DFT results

crystal  case  method  remark  transition level above valence band of amorphous InGaZnO4 (+6/+5) [eV]  transition level above valence band of amorphous InGaZnO4 (+5/0) [eV]
N_O with added H near the a-Al2O3/a-InGaZnO4 interface  2.7 Å from interface 1 on the amorphous Al2O3 side  DFT (r2SCAN)  one site in one model; the glass itself may hold the carrier; the passivant doesn't stay bonded at the defect; includes a wider rearrangement of the stack; an unsure charge correction; its depth differs with its charge; the same calculation in HSE06 missed its lab check  0.28  0.94